According to DFT (PBEsol), the N_{O} defect (site 4 of 4) in GeC3O8 (No. 5) (x_N = 6.25%) has a net spin moment of the cell of 1 μB and a largest spin moment on one atom of 0.394 μB.
At the DFT (PBE) level, the neutral V_{Zn} defect in Cd3ZnSSe3 (No. 160) (supercell of 32 atoms) (remark: doubtful: the moment doesn't fit the electron count, so bands are partly filled on this k-mesh) shows a net spin moment of the cell of 0.864 μB and a largest spin moment on one atom of 0.078 μB.
According to PBEsol+U, the P_{O} defect in Ti2N2O (No. 36) (1 out of 6) has a net spin moment of the cell of 1 μB and a largest spin moment on one atom of 0.646 μB.
At the DFT (PBE) level, Te substituting for Cl (next to 4 Br, 2 Cl, 4 Cs and 4 Rb) in Cs2Rb2Cl3Br (Pmm2) (under +0.8% of biaxial strain in the (100) plane ({110} on the underlying tetragonal axes), 16.7% Te) shows a net spin moment of the cell of 1 μB.
According to DFT (LDA), Ga substituting for Cr in LaCrO3 (R-3c) (1 in 8) has a net spin moment of the cell of 3 μB and a largest spin moment on one atom of 2.748 μB.
At the PW91 level, Ag substituting for Pd in PdSeO4 (C2/c) (16.7% Ag) shows a net spin moment of the cell of 1 μB and a largest spin moment on one atom of 0.325 μB.
According to WC, the In_{Mg} defect in MgO (1 out of 16) (remark: doubtful) has a net spin moment of the cell of 0.407 μB and a largest spin moment on one atom of 0.119 μB.
According to DFT (PBE), the P_{O} defect (site 2 of 5) in La5YO9 (No. 146) (1 out of 18) has a net spin moment of the cell of 1 μB and a largest spin moment on one atom of 0.289 μB.